Ge diffusion via the O–Si⁴⁺–O path around site 4 (∠Si–O–Si = 126° and 162°) in Si(001)/SiO2 interface model A at a strain of -5.0% by HSE06 (CP2K, on a learned potential's structure) → defect formation energy E_form, taking the atom in crystalline silicon as the reference 4.09 eV, energy difference for the hop (final minus initial) 0.429 eV
O_ads on Hf(0001) covered with one monolayer of Mg (strain = -2.5%) by PET-MAD (a learned potential) → O adsorption energy at 1/4 ML coverage -5.31 eV, differential O adsorption energy from 1/4 to 1/2 ML -6.24 eV, ΔE_ads(O, 1/2 → 1 ML) -5.34 eV, vertical vibrational frequency of oxygen at a coverage of 1/4 monolayer 311 cm-1
Cu Σ11(113) GB + V_Cu (tight site, 2× cell) by LDA (SIESTA, on a learned potential's structure, single-ζ) → resistance-area product 0.2113 fΩ m²
interfacial Si hopping in Si(001)/SiO2 (model B, strain ε = +3.0%, route Si³⁺-O-Si⁴⁺, across #1, Si-O-Si = 123°) by PET-MAD (a learned potential) → defect formation energy E_form, taking the atom in crystalline silicon as the reference 2.91 eV, energy difference for the hop (final minus initial) 0.160 eV
insertion of Ga(CH3) into the H3CH2Si–PH2 bond by OrbMol (a learned potential, on PBE0 structures) → BE of the complex 10.44 kJ mol⁻¹, reaction energy ΔE -87.22 kJ mol⁻¹
O/Al(111) at -4.5% strain by HSE06 (our DFT code, free layers: 2, k points: 12, layers: 4) → O adsorption energy at 1/4 ML coverage -4.32 eV, differential O adsorption energy from 1/4 to 1/2 ML -4.30 eV, ΔE_ads(O, 1/2 → 1 ML) -4.60 eV, adsorbate-induced work function change at 1/4 ML -0.02 eV
O adsorbed on monolayer Ru on Pt(111) after exposure to 1 L of O2 at 600 K by kinetic Monte Carlo on the mean of r2SCAN and BEEF-vdW → θO 0.078 ML
O-segregated Σ3(111) Ir GB (2-fold cell, interstitial site 1) by PET-MAD (a learned potential) → GB segregation energy E_seg per defect -0.535 eV, grain-boundary free volume 1.01 Å